Calculated properties

W (space group Pm-3n, #223), He at a vacancy trap site, energetically most favorable W site, He adjacent to 14 W; r2SCAN+rVV10 on rescaled r2SCAN geometries (remark: not checked against measurements); binding energy of interstitial He to the vacancy (positive if they attract, without zero-point energy): 3.99 eV; binding energy of interstitial He to the vacancy (positive if they attract, with zero-point energy from r2SCAN): 4.00 eV